Calculated properties

HSE06 gives Mg2S2Te3Zn3 (#160) (-1% strain applied along the [1-100] axis) a mean atomic volume of 26.6 A^3/atom.
HSE12s gives TiNi2Al5 (Cm) a mean atomic volume of 13.9 A^3/atom.
SevenNet-l3i5 (machine-learned potential) gives Au4BaSi4Sr3 (#12) (remark: without LO-TO splitting) a highest phonon wavenumber at q = 0 (without LO–TO splitting) of 294 1/cm.
PBEsol gives Co3Mo2Si Laves phase (in the Mn2Co3Si lattice) a single-crystal elastic constant C44 of 150.4 GPa, a ν_VRH of 0.276, a longitudinal sound speed in the polycrystalline material of 7.666 km/s, a shear sound speed (polycrystalline) of 4.263 km/s and a θD^el of 629.1 K.
HSE06+D3 predicts that SiSe2 (I4/mcm) has a CBM effective mass of 0.75 m₀.
PBEsol gives BaMnP2V (#119) ((001) biaxial strain, ε = -0.75%) (remark: doubtful) a lattice constant a of 3.748 Å, a c-axis length of 13.15 Å, a theoretical density of 5.486 g/cm^3, an average nearest-neighbour interatomic distance of 2.518 Å, a smallest first-neighbour distance of barium of 3.260 Å and a longest Ba–neighbour distance in the first coordination sphere of 3.260 Å.
HSEsol gives Gd2Cu2S5 (P42/m) a calculated band gap of 0.00 eV.
BEEF-vdW gives C2CdGaMn4 (#187) a formation enthalpy of -0.09 eV per atom.
HSE06 gives 2H-cuprous aluminate (#194) ([1-100], [0001] shear strain component = +6.75%) a calculated band gap of 3.46 eV.
PET-OMAD-S (machine-learned potential) predicts that Hg2MgSe6Zn3 (#8) has a lowest optical phonon frequency at Γ (imaginary shown as negative) of 13.58 1/cm.
PBEsol predicts that AgInSiSe4 (I-4) has a θD^el of 214.2 K.
WC predicts that body-centered cubic elemental silver has a D(E) averaged from about 0.2 eV below to about 0.2 eV above EF of 0.281 states/eV per atom and a mean carrier speed at the Fermi energy of 13.70 10⁵ m/s.